DFT results

Crystal, Symmetry, Case, Theory, a-axis lattice constant [Å], Unit-cell edge length c [Å], Average of the 6 shortest interatomic distances from the doping site [Å], ΔV/V (per-atom volumes) [%]
HfTaZrN3, P3m1, "O substituting for N (next to 3 Hf and 3 Zr), 3.7% O", GGA-PBEsol, 3.162, 7.742, 2.327, 0.045